monoclinic ScHf₂NbO₈ (C2), F_{O} (4-fold site), 1 in 16 by HSE06 hybrid DFT => a 5.074 angstrom, c lattice constant 10.26 angstrom, mean distance between the dopant and the closest atom 2.150 angstrom, relative variation of the volume per atom -0.013 %
D022 NbPd3 (I4/mmm), Si substituting for Pd (site 1 of 2), 3.7% Si by r2SCAN meta-GGA => a 3.897 angstrom, c lattice constant 8.025 angstrom, mean dopant-site bond length (CN = 12) 2.783 angstrom, relative variation of the volume per atom -0.218 %
tetragonal Pt₂AgSe₄ (I4₁/amd), Sb_{Pt}, 1 in 8 by r2SCAN meta-GGA => a 7.714 angstrom, c lattice constant 10.79 angstrom, mean dopant-site bond length (CN = 6) 2.825 angstrom, relative variation of the volume per atom 2.870 %
L12 TaIr₃, Mn_{Ta}, 1 in 8 by r2SCAN meta-GGA => a 3.892 angstrom, mean dopant-site bond length (CN = 12) 2.756 angstrom, relative variation of the volume per atom -0.500 %
trigonal Ca₂CdO₃ (P3̄m1) by r2SCAN meta-GGA => a 3.396 angstrom, c lattice constant 8.173 angstrom
tetragonal Rb₃O₄F (I4/mmm) by r2SCAN meta-GGA => a 4.055 angstrom, c lattice constant 19.69 angstrom, mass density 3.482 g cm⁻³, avg. NN distance rNN 2.038 angstrom, minimum interatomic distance 1.330 angstrom
Mo2SnS6 (P3m1), Cl substituting for S (site 5 of 6), 1 in 24 by r²SCAN+D3(BJ) => a 3.320 angstrom, c lattice constant 18.33 angstrom, mean dopant-site bond length (CN = 3) 2.522 angstrom, relative variation of the volume per atom 0.488 %
tetragonal Li₂TlI₃ (P4̄m2), Cd_{Tl}, 1 in 4 by r2SCAN meta-GGA => a 4.339 angstrom, c lattice constant 10.91 angstrom, mean dopant-site bond length (CN = 8) 3.650 angstrom, relative variation of the volume per atom -1.254 %